DFT results

Crystal & Symmetry & Case & Method & Result \\
\hline
ε-Fe5Al8 & - & (100) facet, a half-occupied layer of Fe termination above 2 Al & DFT-r2SCAN & direction-averaged surface stress (tensile positive) 1.8 N/m \\
BaP8 & P-1 & S on P's site, site 2i at 0.1 0.38 0.67, in the growth that favours it most & r²SCAN with HSE06 band edges & formation energy (charge +1, Fermi level at VBM) 0.73 eV; formation energy (charge 0, Fermi level at VBM) 1.58 eV; formation energy (charge -1, Fermi level at VBM) 2.48 eV \\
hafnium titanate (HfTiO4) & P-1 & point defect Ce_Hf & DFT-HSE06 & ε(0/2+) − E_v 0.64 eV; E_c − ε(0/2+) 4.31 eV; ε(-/0) − E_v 3.28 eV; E_c − ε(-/0) 1.67 eV \\
ScZr2N3 & P-3m1 & (10-12) facet, ScZr2N3 termination above ScZr2N3 & DFT-r2SCAN & surface energy 1.55 J/m2 \\